Calculated properties

We ran DFT-PBEsol on layered perovskite Sr5Ti4O13 (Ruddlesden-Popper type) with Pb occupying 2 of the Sr sites in every 2 formula units (lowest-energy configuration located, stress-free, space-group symmetry P-1, ideal Ruddlesden-Popper axes with a ≤ b, clamped single domain at 0 K) (remark: the same calculation in r2SCAN+rVV10 missed its lab check; a very soft mode makes the permittivity uncertain along one axis; functionals disagree over twofold along one direction) and found that its lowest principal static permittivity is 105, its middle principal static permittivity is 124 and its highest principal static permittivity is 770.